Ge monovacancy near the interface between GeO2 and Ge(001), d = 0.1 Å from interface 2 into a-GeO2, first shell 1 Ge / 3 O by TASK (remark: one site in one model; the defect moves or rebonds away from this site; includes a wider rearrangement of the stack; the same calculation in HSE06 missed its lab check) -> effective correlation energy U (negative for negative-U behavior), charge state -1 -1.73 eV
GaN, Ca_Ga-F_i pair, charge -2, atom: Ca with 1 F at 2.08 Å and 4 N at 2.23 to 2.34 Å, part of the defect by HSE06 ΔSCF on r²SCAN geometries (remark: such values missed their lab check, which had only other elements) -> Ca 2p XPS chemical shift vs. Ca on the Ga site (q = -1) -0.41 eV
clean amorphous HfO2 after replacing O with 2 Cl at 2.5 nm⁻², recoil ejection of HfCl4 from the surface, one trajectory at a recoil energy of 12.88 eV, collective outward-normal kick to HfCl4 including bridging ligands, 2 Hf-O and 4 Cl-Hf surface bonds, Hf 2.38 Å below the highest atom, 1.19 nm² cell, 0 K by r²SCAN molecular dynamics (remark: may be off, as the trajectory didn't conserve energy well; a learned potential made the glass) -> ΔPE at 287.03 fs 8.89 eV
bare (-111) surface of monoclinic ZrO2, etch step *Zr + *OH + HBr(g) → *Zr-Br + H2O(g) (HBr turning OH into H2O; once the site has reacted with 1 HBr), A = 1.33 nm² per surface cell by rev-vdW-DF2//r²SCAN+rVV10 (remark: not checked against measurements; a higher saddle may lie on the way) -> Ea,overall (largest rise from any state to a later one, incl. desorption) 0.42 eV
wurtzite AlN (P63mc), Si on Al's site next to a vacancy of N, net spin 0 μB at charge 0 and 1 μB at charge -1 by HSE06 -> acceptor ionization energy (0/−) 4.75 eV, E_CBM - E(0/−) 0.84 eV
second intermediate in the aqueous cleavage of the Si-F bond of Si(SiH3)3-F (a cluster model of silicon after a halogen's etch) by water, 2 further explicit waters, in pure water, associative path; at this point: adduct by B3LYP-D4/C-PCM -> r(Si–F_leaving) 1.843 angstrom, length of the new Si-O bond 1.746 angstrom, entering group–reaction centre–leaving group bond angle 84 degrees
a-SiO2 surface, OH coverage 4.1 nm⁻², reaction O-H* + O-VOCl2* → (O)2VOCl* + HCl (later ligand exchange; following O-H* + VOCl3 → O-VOCl2* + HCl; the grafted V is bonded to one O of the surface), lateral cell area of 1.45 nm² by ωB97M-V//r²SCAN+rVV10 (remark: r2SCAN+rVV10 missed its lab check on barriers; one patch of a glass that a learned potential made) -> forward barrier from the beginning of the reaction path 0.83 eV, reverse barrier from the adsorbed products 0.44 eV, Ea,overall incl. desorption (largest energy increase from any state to a later one) 0.83 eV
gaseous W(OMe)2, name: dimethoxotungsten by G0W0@ωB97X-D3(BJ)//ωB97X-D3(BJ) (remark: not checked against measurements; a ground state's spin is unsure) -> binding energy of occupied level 7, counted from the highest, with levels of like energy grouped 16.0 eV, binding energy of occupied level 8, counted from the highest, with levels of like energy grouped 17.3 eV, binding energy of occupied level 9, counted from the highest, with levels of like energy grouped 22.3 eV, binding energy of occupied level 10, counted from the highest, with levels of like energy grouped 23.0 eV, binding energy of occupied level 11, counted from the highest, with levels of like energy grouped 30.5 eV, binding energy of occupied level 12, counted from the highest, with levels of like energy grouped 31.3 eV
threefold-coordinated Ge with two Si and one Ge neighbours and an unpaired dangling bond, near SiO2 on relaxed Si0.5Ge0.5(001), 0.6 Å from interface 2 on the Si0.5Ge0.5 side by TASK (remark: one site in one model; shallow levels aren't counted) -> stable defect charge at EF − EV = 0, with EV that of Si0.5Ge0.5 0.00 e, q(EF = E_CBM), Si0.5Ge0.5 -1 e
HfZrO4 (Pc), C on O's site next to F on O's site, polar orthorhombic phase, Hf and Zr in alternate (001) planes, charge 0, spin 1/2, on the O site with 1 Hf and 2 Zr at a mean 2.11 Å and the O site with 2 Hf and 2 Zr at a mean 2.19 Å, about C1 symmetry, nucleus: Zr with 6 O at 2.04 to 2.32 Å and 1 C at 2.22 Å, 2.22 Å from the atom with the most spin by r²SCAN on HSE06 geometries (remark: this charge is never the stable one) -> quadrupolar coupling constant of ⁹¹Zr -19.5 MHz, atomic spin population (Voronoi partitioning) 0.060 electrons
SiO2-covered GaN(1-100), O atom (bonded to 1 Si at 1.60 Å and 1 Ga at 1.84 Å with an angle of 124°; 3.5 Å from the defect's centre; 0.7 Å into the amorphous SiO2 from the interface) at an N vacancy with added 2 H (charge 0; spin moment 1 μB; 0.3 Å into the amorphous SiO2 from the interface) in a stack by PBEsol ΔSCF on HSE06 geometries (remark: atoms' shifts narrowly missed their lab check; one small model of the interface; the mean of any spin-split line; atoms move off their sites; a lower structure may be missing) -> ΔBE(O 1s) vs. the interior mean of defect-free amorphous SiO2 -1.30 eV
one Sn adatom on adsorbate-free wurtzite ZnO(10-10) by transition-state theory on HSE06//r²SCAN+rVV10 with r²SCAN+rVV10's prefactor (remark: the same calculation in r2SCAN+rVV10 missed its lab check on barriers; the adatom is metastable, as it's lower once it enters or rearranges the surface; assumes that the spin changes freely along the path) -> hop frequency per pathway in the second easiest direction at 25 °C 7.8e-11 s⁻¹, hop frequency per pathway in the second easiest direction at 100 °C 3.6e-06 s⁻¹, hop frequency per pathway in the second easiest direction at 250 °C 0.74 s⁻¹, hop frequency per pathway in the second easiest direction at 400 °C 660 s⁻¹
SiO2/4H-SiC(1-100), C atom (bonded to 1 C at 1.73 Å and 3 Si at 1.90 to 2.00 Å; bonded to the added C; 1.2 Å into the 4H-SiC from the interface) at C on Si's site (charge 0; 2.0 Å into the 4H-SiC from the interface) in a stack by PBEsol ΔSCF on HSE06 geometries (remark: atoms' shifts narrowly missed their lab check; one small model of the interface) -> change in the same atom's C 1s binding energy on introducing the defect 0.56 eV, ΔEB^initial(C 1s) vs. the same atom without the defect 0.72 eV, final-state relaxation contribution to the C 1s BE shift vs. the same atom with no defect -0.16 eV
alpha-quartz GeO2 (P3_121), Al_Ge-Y_Ge pair, charge -1, spin 1/2, about C1 symmetry, nucleus: Y with 4 O at 2.07 to 2.22 Å, part of the defect, 2.22 Å from the atom with the most spin by PBEsol on HSE06 geometries (remark: the isotropic part lacks core polarization) -> ⁸⁹Y isotropic hyperfine coupling constant 7.16 MHz, ⁸⁹Y uniaxial hyperfine constant (A∥ − a_iso)/2 -2.27 MHz
amorphous In-Ga oxide (In:Ga = 1:5), Ga atom (with a share of the trapped electrons; neighbours O at 1.91, 1.99 and 2.03 Å; H at 1.72 Å; nearest metal In at 2.75 Å; 1.72 Å from the defect) at an O vacancy holding one H (charge -1; as H on metal; the missing O was bonded to 1 In and 2 Ga; nearest metals In at 1.9 Å, Ga at 2.0 Å, Ga at 2.8 Å, Ga at 3.5 Å and Ga at 3.6 Å) by r2SCAN (remark: not checked against measurements; a learned potential made the glass; it may ionize in a larger cell; metals trap two of the electrons, and in HSE06 such forms are almost never as stable as charge +1; without the cell's charged background, about 0.2 eV higher per unit of positive charge; with the core hole its sign may differ) -> initial-state Ga 1s core-level shift (CLS) from the mean Ga binding energy in the defect-free film 0.08 eV, ΔEB(Ga 1s, initial state) with respect to the same site in the defect-free cell -0.12 eV
V_O + 2 H near the a-HfO2/a-SiO2 interface, 2.7 Å from interface 1 on the amorphous HfO2 side by r2SCAN (remark: one site in one model; includes a wider rearrangement of the stack; a lower structure may be missing; not checked against measurements) -> energy gained by binding 2 separate interstitial H atoms from 3.8 Å into a-HfO2 (positive if bound), EF at the middle of the a-HfO2 band gap -0.74 eV
(CH3)3CNH2* → CH3C(CH2)(CH3)NH2* + H* step on ruthenium(0001) carrying 1.9 preadsorbed 1,3-cyclohexadiene (chd) molecules per nm², 1.59 nm² cell, chd: 1,3-cyclohexadiene by harmonic transition-state theory on r²SCAN+rVV10//rev-vdW-DF2 (remark: the same calculation in rev-vdW-DF2 missed its lab check on clean surfaces' barriers; any barrier to entering the layer is left out; may be too fast, as any rise to the separated fragments isn't counted) -> log10 of the reactive sticking coefficient at 300 °C, neglecting site blocking by the layer -0.1
ordered Ga0.25Al0.75P (P-43m), Ag_Ga, chemically ordered alloy, growth conditions giving the lowest formation energy, Δμ(Ag) = 0 eV, Δμ(Ga) = -0.97 eV with respect to elemental Ag and Ga by r²SCAN with HSE06 band edges (remark: the defect may not keep this charge in a larger cell; not checked against measurements) -> formation energy E_f of the defect with charge +2 for a Fermi level at the top of the valence band 2.69 eV
a-InGaZnO (In:Ga:Zn = 3:1:2), Ga atom (bonded to 4 O; 3.42 Å from the defect) at interstitial H (charge -1; as H on metal; nearest metals Zn at 1.7 Å, In at 1.8 Å, In at 2.8 Å, In at 2.8 Å and Ga at 3.4 Å) by HSE06 on r²SCAN geometries (remark: such values missed their lab check; a learned potential made the glass; usually not the lowest form at this charge) -> C_Q(⁷¹Ga) 20.0 MHz
antipolar orthorhombic (Pbca) HfO2 with Sc on 6.25% of the cation sites and compensating vacancies on 1.56% of the O sites, clamped to the polar phase's (111) plane at 0% biaxial strain, in its own lowest orientation, one quasi-random Hf30Sc2O63 cell by HSE06 on r²SCAN+rVV10 geometries (remark: not checked against measurements) -> shift of the highest occupied level from its position in the polar Pca2_1 film, using anion alignment -0.11 eV, CBM relative to the polar Pca21 film's CBM, anion-aligned -0.05 eV
reaction SiN(CH3)2* + H* → HN(CH3)2* + Si* on Ni/Si-terminated NiSi(010) (axes b < a < c) by optB88-vdW//rev-vdW-DF2 (remark: not checked against measurements) -> reaction energy relative to isolated adsorbed species, without coadsorbate interactions 0.35 eV
inward transport of hydrogen atoms at the (111)-oriented molybdenum surface, H coverage 1.9 atoms/nm², from the most stable surface site to the most stable subsurface site up to 2.15 Å deep by BEEF-vdW on rescaled rev-vdW-DF2 geometries (remark: the same calculation in rev-vdW-DF2 missed its lab check; run without spin, though it may be magnetic) -> ZPE-uncorrected overall barrier 1.51 eV
aluminum-substituted ZrO2 in the polar oIII phase (Pca2_1, 12.5 cat.% dopant aggregated on neighboring cation sites, compensated by V_O on 3.12% of the O sublattice), fully relaxed Zr28Al4O62 supercell by r²SCAN+rVV10 -> average Bader charge per Al atom 2.59 e, average Bader charge per Zr atom 2.69 e, average Bader charge per O atom -1.38 e
first intermediate in the aqueous cleavage of the Si-O bond of Si(NH2)3-OSiH3 (a cluster model of silicon oxynitride) by H2F3⁻, 3 further explicit waters, etchant at 1 mol/L, associative path; at this point: adduct by B3LYP-D4/C-PCM -> r(Si–O_leaving) 1.678 angstrom, length of the new Si-F bond 1.724 angstrom, entering group–reaction centre–leaving group bond angle 93 degrees